Computed values

r²SCAN+rVV10 run on AlPS4 [I222] finished: me* = 1.00 m_0